When the C_Si defect near the SiO₂/4H-SiC interface, polar-face model 3 (0.8 Å into the 4H-SiC from interface 1, the Si face, (0001), of 4H-SiC against SiO2, at a site bonded to 3 C + 1 O) is calculated with TASK (remark: one site in one model; the same calculation in HSE06 missed its lab check), the thermodynamic transition level ε(0/-1) relative to the 4H-SiC valence band maximum is 1.54 eV and the thermodynamic transition level ε(-1/-2) relative to the 4H-SiC valence band maximum is 2.74 eV.